First-principles data

[r2SCAN meta-GGA] amorphous InGaZnO₄, O atom (bonded to 2 In, 1 Ga and 1 Zn; 3.53 Å from the defect) at an O vacancy (charge 0; the missing O was bonded to 1 In and 3 Ga; nearest metals Ga at 1.8 Å, Ga at 2.3 Å, Ga at 2.3 Å, In at 2.4 Å and Ga at 3.6 Å) (remark: such values missed their lab check; a learned potential made the glass; it may ionize in a larger cell): C_Q(¹⁷O) = -2.92 MHz, ηQ = 0.37